With MS1, we obtain for Ba4TiRu3O12 in R-3m (at 5 GPa) (remark: doubtful: the average over energy may be far from the value at the Fermi level itself, and can even change the other way) an average DOS within approximately ±0.4 eV of the Fermi level of 0.305 states/eV per atom and a spin polarization P close to the Fermi level of -42.60 %.